First-principles data

[r2SCAN+rVV10] Ge(111) surface with each top-layer Ge bonded to one Cl, after 2.4 O/nm² are adsorbed, reaction O(g) → O(surface), 1.25 nm² slab cell (remark: this method missed its lab check on metals; a rebuilt layer, which a real surface needn't reach): mean reaction energy (from zero up to this coverage) = -4.81 eV
[r2SCAN+rVV10 on rev-vdW-DF2 geometries] uncoated GaN(10-10) substrate, ordered monolayer of the carboxylic acid C13H23F3O2 (R-COOH → RCOO* + H*, R = 12,12,12-trifluorododecyl, H* on a surface anion), molecular coverage 3.04 nm⁻², 1 per periodic cell (remark: not checked against measurements): reaction energy per molecule (from the uncoated surface and the gas, negative if favourable) = -4.67 eV
[DFT (r2SCAN)] amorphous In-Zn-O with In:Zn = 1:3, O atom (bonded to 2 In and 2 Zn; 2.82 Å from the defect) at an O vacancy with one H 3.4 Å away (charge -1; as H on metal; the missing O was bonded to 3 In and 1 Zn; the metals nearest to the vacant site are In at 1.7 Å, Zn at 2.0 Å, Zn at 2.2 Å, Zn at 2.7 Å and Zn at 3.0 Å) (remark: such values missed their lab check; a learned potential made the glass; it may ionize in a larger cell; metals trap two of the electrons, and in HSE06 such forms are almost never as stable as charge +1): quadrupole coupling C_Q of ¹⁷O = 1.90 MHz, field-gradient asymmetry η = 0.86
[r2SCAN+rVV10] SiH3(NMe2) adsorbed on bare Si(111), with adatoms and rest atoms (2×2), undissociated, 0.65 molecules/nm² (remark: this method missed its lab check; at best metastable, as a reacted form is lower in r2SCAN+rVV10): adsorption energy (negative if bound) = -1.25 eV